First-principles data

Q: What does PBEsol, Reuss's bound at 300 K give for orthorhombic BCoTi (Cmcm, No. 63)?
A: The B_R (300 K, PBEsol) is 211.8 GPa.

Q: What does PBEsol, Reuss's bound at 300 K give for Mg4B6O12Te (I-43m)?
A: The B_R (300 K, PBEsol) is 160.6 GPa.

Task: estimate the PBEsol, Reuss's bound at 300 K result for orthorhombic CoO₂ (Pnnm, No. 58).
Answer: B_R (300 K, PBEsol) 212.5 GPa

Q: What does PBEsol, Reuss's bound at 300 K give for tetragonal ordered Ba₀.₅Sr₀.₅F₂ (P4/mmm, No. 123)?
A: The B_R (300 K, PBEsol) is 60.8 GPa.